At the HSE06 level, the (101) surface of TaV4Mo5 in P4/mmm, No. 123 (9.0 Å slab) shows a work function Φ of 3.93 eV. At the r²SCAN level, the (010) surface of Pb3SnSe2Te2 in Cm (6.6 Å film) shows an E_surf of 0.40 J m⁻².